{"formula": "BiRu2O6 (bismuth ruthenium oxide)", "sg": "P-31m, no. 162", "xc": "DFT-HSE06", "calculated band gap Eg [eV]": 0.63}